First-principles data

| Compound | Symmetry | Functional | Elastic modulus c44 [GPa] | Elastic modulus c55 [GPa] | Elastic modulus c66 [GPa] | Elastic modulus c15 [GPa] | Elastic modulus c25 [GPa] | Elastic modulus c35 [GPa] |
|---|---|---|---|---|---|---|---|---|
| monoclinic AgTe2S | Cm | r2SCAN+rVV10 | 13.5 | 26.4 | 6.1 | -0.7 | 18.0 | 2.1 |